{"compound": "the gas-phase dissociative electron attachment e⁻ + SiMe2(iBu) → SiMe2 + iBu⁻", "method": "B2GP-PLYP-D3(BJ)//ωB97X-D3(BJ)", "remark": "not checked against measurements", "thermodynamic threshold (T = 0 K) [eV]": 2.60}
{"compound": "gas-phase dissociative electron attachment e⁻ + V(vinyl)Cl3 → VCl3 + C2H3⁻", "method": "r²SCAN-D4//ωB97X-D3(BJ)", "remark": "not checked against measurements", "thermodynamic threshold (T = 0 K) [eV]": 1.82}
{"compound": "gas-phase dissociative ionization e⁻ + GeMe3(NSi2H6) → GeMe3 + NSi2H6⁺ (rearranged) + 2 e⁻", "method": "B2GP-PLYP-D3(BJ)//ωB97X-D3(BJ)", "remark": "not checked against measurements", "thermodynamic threshold (T = 0 K) [eV]": 9.99}
{"compound": "gas-phase dissociative ionization e⁻ + SiF3(SMe) → SiF2(SMe)⁺ + F + 2 e⁻", "method": "B2GP-PLYP-D3(BJ)//ωB97X-D3(BJ)", "remark": "not checked against measurements", "thermodynamic threshold (T = 0 K) [eV]": 14.29}